Simulation summary

1. amorphous InGaZnO4 quenched at 270 K/ps, Zn atom (bonded to 4 O; 2.83 Å from the defect) at an O vacancy holding one H (charge +1; as H on metal; the missing O was bonded to 2 In and 2 Zn; nearest metals In at 1.9 Å, In at 2.4 Å, Zn at 2.8 Å, Zn at 2.8 Å and Zn at 3.0 Å): HSE06 on r2SCAN geometries (remark: such values missed their lab check; a learned potential made the glass; the sign means little, as η is near 1) QCC C_Q for Zn-67 8.8 MHz
2. a-SiO2 with 4.1 surface OH sites per nm², band of the symmetric C-H stretch of CH3 bonded to O (2 modes per cell) at the reacting site after the step O-H* + Si(nPr)(OMe)3 → O-Si(nPr)(OMe)2* + MeOH, cell area 1.5 nm²: DFT (PBEsol) (remark: not checked against measurements; one small patch, and a learned potential made the glass; the product may have lower forms) infrared intensity I_⊥ (per cell, field perpendicular to the surface plane) 41 km/mol